Task: estimate the r2SCAN+rVV10 result for a (10-11)-oriented surface of hexagonal tungsten tetraboride (WB4) in P63/mmc.
Answer: E_surf 3.38 J/m2

Q: What does r2SCAN+rVV10 give for hexagonal NaPSn (10-12) in P63mc (remark: may be polar)?
A: The E_surf is 0.79 J/m2.

Task: estimate the r2SCAN+rVV10 result for the (-322) surface of NbBrCl4 in P-1.
Answer: E_surf 0.14 J/m2

Q: What does r2SCAN give for tetragonal Cu3La4O4S4 (112) in I-42m?
A: The E_surf is 0.81 J/m2.

Task: estimate the LDA result for C40 niobium disilicide (11-21).
Answer: E_surf 2.28 J/m2

Task: estimate the r2SCAN result for the (001) surface of PdSi15C16 in Cm.
Answer: E_surf 2.27 J/m2

Q: What does r2SCAN give for the (101) surface of Cu3Au4Al in I4/mmm?
A: The E_surf is 1.21 J/m2.

Task: estimate the r2SCAN+rVV10 result for the (10-11) surface of Y2InSe in P63/mmc.
Answer: E_surf 0.94 J/m2

Task: estimate the r2SCAN+rVV10 result for orthorhombic GeS6Sb3 (100) in Cmc21.
Answer: E_surf 0.37 J/m2

Q: What does r2SCAN give for the (01-12) surface of BaMg7Zn4O12 in P3m1?
A: The E_surf is 0.59 J/m2.

Q: What does r2SCAN give for tetragonal Dy2MgSi2 (310) in P4/mbm?
A: The E_surf is 1.44 J/m2.

Q: What does r2SCAN+rVV10 give for orthorhombic NbTe5 (021) in Cmcm?
A: The E_surf is 0.26 J/m2.